Simulation summary

Within detailed balance with unit sticking on RPBE//rev-vdW-DF2, Ir(211) with adsorbed Ir(CH₂CHCH₂)(CO)₃ (remark: the same calculation in rev-vdW-DF2 missed its lab check on binding energies; some starts fell apart, so it may be short-lived) is found to have a log10 k_des (s⁻¹) at 200 °C of 1.7, a log10 k_des (s⁻¹) at 300 °C of 4.9 and a log10 k_des (s⁻¹) at 400 °C of 7.1.

Within detailed balance with unit sticking on rev-vdW-DF2, Al(EtCp)(CH3)2 adsorbed on Al/Ir-terminated IrAl(110) (remark: this method missed its lab check on binding energies) is found to have a log10 k_des (s⁻¹) at 200 °C of -11.7, a log10 k_des (s⁻¹) at 300 °C of -5.9 and a log10 k_des (s⁻¹) at 400 °C of -1.8.

Within detailed balance with unit sticking on r²SCAN+rVV10//rev-vdW-DF2, MoCl3 adsorbed on Mo(111) (remark: the same calculation in rev-vdW-DF2 missed its lab check on binding energies; some starts fell apart, so it may be short-lived) is found to have a log10 k_des (s⁻¹) at 200 °C of -58.4, a log10 k_des (s⁻¹) at 300 °C of -45.1 and a log10 k_des (s⁻¹) at 400 °C of -35.7.

Within detailed balance with unit sticking on rev-vdW-DF2, SiH₃I* on Si-terminated C54-TiSi₂(111) (remark: this method missed its lab check on binding energies; a pose with a barely broken bond is lower; some starts fell apart, so it may be short-lived) is found to have a log10 k_des (s⁻¹) at 200 °C of 12.0, a log10 k_des (s⁻¹) at 300 °C of 12.5 and a log10 k_des (s⁻¹) at 400 °C of 12.8.